Pca2_1 ZrO₂ (111) slab in vacuum (10 cation layers), polar c axis, OH⁻ groups added to the positive face and H⁺ ions to the negative face, 1 of each per 46 Å² surface cell by r²SCAN+rVV10 (remark: not checked against measurements; sensitive to the arrangement of H; the k-mesh can miss a band edge) => ionisation energy (polarization's positive face) 6.52 eV, ionisation energy (polarization's negative face) 5.90 eV, electron affinity (polarization's positive face) 2.64 eV, electron affinity (polarization's negative face) 2.02 eV, calculated band gap (counting any surface states) 3.88 eV
β-Ga2O3 (space group C2/m), C on Ga's site, tetrahedral Ga site, charge +1, C relaxed off the site by DFT-PBEsol => on-site force constant of C (softest direction) 17.6 eV/Å², on-site force constant of C (intermediate direction) 60.2 eV/Å², on-site force constant of C (stiffest direction) 65.1 eV/Å²